Simulation summary

Within rev-vdW-DF2, I2 La2 Te1 in R-3m, #166 is found to have a density of 5.73 g/cm³, an energy above competing phases of -1 meV/atom and a states at Fermi level of 0.56 per eV per atom.

AcI3 in I4/m was studied in DFT (r2SCAN), where its density equals 4.77 g/cm³ and its cohesive energy equals 3.64 eV/atom.

TiIrP (titanium iridium phosphide) in F-43m, #216 was studied in DFT (PBE), where its density equals 9.23 g/cm³, its energy above competing phases equals 130 meV/atom and its cohesive energy equals 6.29 eV/atom.

Within DFT (r2SCAN), NaLuSe2 (sodium lutetium selenide) in R-3m, #166 is found to have a density of 6.02 g/cm³, an energy above competing phases of -148 meV/atom and a cohesive energy of 4.55 eV/atom.

K2Mn3F6 (potassium manganese fluoride) in C2/m, #12 was studied in r2SCAN+U, where its density equals 2.50 g/cm³ and its energy above competing phases equals 393 meV/atom.

NaTiBr4 (sodium titanium bromide) in P21/c, #14 was studied in r2SCAN+rVV10, where its density equals 3.94 g/cm³, its energy above competing phases equals 51 meV/atom and its cohesive energy equals 3.50 eV/atom.

Within r2SCAN+rVV10, Na3Co3Te2O12 in P-1 is found to have a density of 5.53 g/cm³, an energy above competing phases of 75 meV/atom and a cohesive energy of 4.28 eV/atom.

Within DFT (r2SCAN), Y2Mg4Ga2Si (yttrium magnesium gallium silicide) in Pmc21, #26 is found to have a density of 3.81 g/cm³, an energy above competing phases of 23 meV/atom, a cohesive energy of 3.28 eV/atom and a states at Fermi level of 0.19 per eV per atom.

Fe3NiAs4 in P21/m was studied in DFT (r2SCAN), where its density equals 7.74 g/cm³, its energy above competing phases equals 38 meV/atom, its cohesive energy equals 3.89 eV/atom and its states at Fermi level equals 0.28 per eV per atom.

LaScS3 (lanthanum scandium sulfide) in Pnma, #62 was studied in DFT (r2SCAN), where its density equals 4.07 g/cm³, its energy above competing phases equals -25 meV/atom and its cohesive energy equals 5.76 eV/atom.

Cs2RbAlBr6 (cesium rubidium aluminum bromide) in I4/m, #87 was studied in r2SCAN+rVV10, where its density equals 3.93 g/cm³ and its cohesive energy equals 3.24 eV/atom.

Within r2SCAN+rVV10, potassium hexabromostannate(IV) in P-4, #81 is found to have a density of 3.23 g/cm³ and a cohesive energy of 2.79 eV/atom. Experimentally, K2SnBr6 (phase not stated) has a density of 3.783 g/cm³.

LiCrSe2 (lithium chromium selenide) in Fd-3m, #227 was studied in DFT (PBE), where its density equals 4.86 g/cm³, its energy above competing phases equals 27 meV/atom and its cohesive energy equals 3.56 eV/atom.

Within r2SCAN+rVV10, Sr2GaOsO6 (strontium gallium osmium oxide) in R-3m, #166 is found to have a density of 7.34 g/cm³ and a cohesive energy of 5.58 eV/atom.

Ti4BeB in P4/nbm was studied in DFT (r2SCAN), where its density equals 4.32 g/cm³, its cohesive energy equals 5.01 eV/atom and its states at Fermi level equals 0.882 per eV per atom.

Within DFT (PBE), germanium(II) sulfide in R3m, #160 is found to have a density of 4.12 g/cm³, an energy above competing phases of 39 meV/atom and a cohesive energy of 3.62 eV/atom. Measurements on GeS (Pnma) find a cohesive energy of 715 kJ/mol (heats of formation). Measurements on GeS (amorphous) find a density of 3.31 g/cm³ (freshly precipitated powder).